{"compound": "BaScCuSe3", "space_group": "Cmcm", "method": "MACE-MPA-0 (machine-learned potential)", "formation energy [eV per atom]": -1.50}
{"compound": "W-Ir compound WIr3", "space_group": "Pm-3m", "method": "WC", "remark": "doubtful: it includes the strain energy of another functional's geometry", "formation energy [eV per atom]": -0.28}
{"compound": "Sr2SnP2", "space_group": "Cmc21", "method": "PBEsol", "formation energy [eV per atom]": -0.84}
{"compound": "AgHg2TlS4", "space_group": "I-42m", "method": "r2SCAN", "formation energy [eV per atom]": -0.24}
{"compound": "chalcopyrite silver aluminum disulfide", "method": "LDA", "formation energy [eV per atom]": -0.84}
{"compound": "SrMg2PtGe (strontium magnesium platinum germanide)", "space_group": "I4mm", "method": "r2SCAN+SOC", "remark": "doubtful: it includes the strain energy of another functional's geometry", "formation energy [eV per atom]": -0.69}
{"compound": "RuCo2PtAl4", "space_group": "R-3m", "method": "PBEsol", "formation energy [eV per atom]": -0.73}
{"compound": "BaSrPBr", "space_group": "R3m", "method": "LDA", "remark": "doubtful: it includes the strain energy of another functional's geometry", "formation energy [eV per atom]": -1.70}